Simulation summary

LaMg2SnSi in I4mm; r²SCAN; wavelength (dip in reflectance): 480 nm; reflectance (dip in reflectance): 47 %